Calculated properties

With MACE-MPA-0 (machine-learned potential), we obtain for Na2Co2TeO6 (C2/m) (remark: doubtful: the cells may differ in a second way, such as a distortion that only some of them made, so their differences needn't come from the stated change) a V/N of 13 Å³/atom.
With MS2, we obtain for OsTa3 (Pm-3n, cubic) (uniaxial strain ε = -0.75% along [110]) a density of states N(E) averaged over approximately EF ± 0.2 eV of 0.581 states/eV per atom.
With DFT (PBEsol), we obtain for SnZrSi2O8 (I-4, tetragonal) (biaxial ε∥ = +3%, (001) plane) (remark: doubtful) a harmonic average of the effective mass of holes over crystal directions of 2.985 mₑ.
Calculations on TiMg2O4 (I4/mmm, tetragonal) with PBEsol+U yield a calculated band gap Eg of 2.1 eV.
With HSE12s, we obtain for Mn3CrV2 (R-3m, rhombohedral) a V/N of 11 Å³/atom.
Calculations on Co4FeSi (C2/m, monoclinic) with DFT (PBEsol) yield a density of states N(E) averaged over approximately EF ± 0.2 eV of 0.883 states/eV per atom, an electron spin polarization in an energy window around EF of -46.01 % and a largest local spin magnetic moment μ_spin of 2.571 Bohr magnetons.
Calculations on B4NP2As (P3m1, trigonal) (P = 7.5 GPa) with r2SCAN meta-GGA yield a V/N of 10 Å³/atom.
Calculations on Sc4La2P2S (Cm, monoclinic) with DFT (PBEsol) yield a formation energy per atom of -1.1 eV/atom.
Calculations on OsV2 (P-3m1, trigonal) with SevenNet-l3i5 (machine-learned potential) yield an isotropic shear modulus μ (Hill approximation) of 50.07 GPa, a Hill-averaged Young's modulus of 140.0 GPa, an elastic constant C11 of 388.7 GPa, an elastic constant C12 of 232.0 GPa, an elastic constant C13 of 144.8 GPa and an elastic constant C33 of 288.9 GPa.
With PET-OMat-S (machine-learned potential), we obtain for NiY2Ge3 (P6/mmm, hexagonal) a formation energy per atom of -0.8 eV/atom.
With DFT (PBEsol), we obtain for La2MgSiO6 (R-3, rhombohedral) (biaxial ε∥ = -3.6%, (0001) plane) a V/N of 10 Å³/atom.
Calculations on Zn5BeSe2Te4 (P3m1, trigonal) with MVS yield a harmonic average of the effective mass of holes over crystal directions of 0.413 mₑ.